Calculated properties

| compound | system | method | remark | lower bound on log10 of the ratio of the uptake rate on H-terminated Si to that on SiO2 at 150 °C | lower bound on log10 of the ratio of the uptake rate on H-terminated Si to that on SiO2 at 250 °C | lower bound on log10 of the ratio of the uptake rate on H-terminated Si to that on SiO2 at 350 °C | upper bound on log₁₀[r_uptake(H-terminated Si)/r_uptake(SiO2)] at T = 150 °C | upper bound on log₁₀[r_uptake(H-terminated Si)/r_uptake(SiO2)] at T = 250 °C | upper bound on log₁₀[r_uptake(H-terminated Si)/r_uptake(SiO2)] at T = 350 °C |
|---|---|---|---|---|---|---|---|---|---|
| hydrogen-terminated silicon (100) (2×1, one hydrogen per dimer atom) compared to amorphous SiO2 with 4.1 OH groups per square nanometer | initial uptake of bis(tert-butylimido)bis(dimethylamido)molybdenum with no inhibitor, p_precursor = 10 Pa | transition-state theory on ωB97M-V//r²SCAN+rVV10 (no better than guessing on published processes) | r2SCAN+rVV10 missed its lab check on sticking probabilities; first steps on ideal surfaces, not a film's selectivity; one patch of a glass that a learned potential made; the limits are for a further step that takes 1 s or no time; the slab has a lower form; this approach missed its lab check on selectivity; uptake on H-terminated Si may be too high; uptake on SiO2 may be too high | -7.2 | -7.0 | -6.9 | -2.6 | -3.3 | -3.8 |